Calculations on Hf–Ta–Si–O glass (16.5 at.% Hf, 9.5 at.% Ta, 5.7 at.% Si and 68.3 at.% O) with r2SCAN+rVV10 (remark: a learned potential made the glass) yield a density of 7.445 g/cm³, a Young's modulus of 107 GPa, a mean coordination of the cations of 5.58, a mean bond length of 1.998 Å and a formation energy of -3.34 eV/atom. Calculations on Si–La–B–Ge–O glass (17.9 at.% Si, 7.5 at.% La, 6.8 at.% B, 3.6 at.% Ge and 64.3 at.% O) with r2SCAN with HSE06's shift (remark: a learned potential made the glass) yield a refractive index at 633 nm of 1.653. With r2SCAN+rVV10, we obtain for amorphous Hf60La40 oxynitride with 46% N (remark: a learned potential made the glass) a density of 8.094 g/cm³, a Young's modulus of 104 GPa, a mean coordination of the cations of 5.77, a mean bond length of 2.288 Å and a formation energy of -2.75 eV/atom. Calculations on Si–La–O–N glass (36.2 at.% Si, 5.9 at.% La, 11 at.% O and 46.9 at.% N) with r2SCAN with HSE06's shift (remark: a learned potential made the glass) yield a refractive index at 633 nm of 2.035. Calculations on GeTeSeS glass (atomic ratio Ge:Te:Se:S = 50:17:24:9) with r2SCAN+rVV10 (remark: a learned potential made the glass) yield a density of 4.883 g/cm³, a Young's modulus of 31.9 GPa, a mean coordination of 3.01, a mean bond length of 2.528 Å and a formation energy of -0.0616 eV/atom. Calculations on Zr–Hf–Y–O glass (21 at.% Zr, 6.9 at.% Hf, 6.5 at.% Y and 65.6 at.% O) with r2SCAN meta-GGA (remark: a learned potential made the glass) yield a static dielectric constant of 23.5. With r2SCAN with HSE06's shift, we obtain for SnSe<sub>9</sub> glass (remark: a learned potential made the glass) a refractive index at 1550 nm of 2.718. Calculations on amorphous Si68Al26B6 oxynitride with 45% N with r2SCAN with HSE06's shift (remark: a learned potential made the glass) yield a calculated Tauc gap of 5.26 eV and a refractive index at 633 nm of 1.755.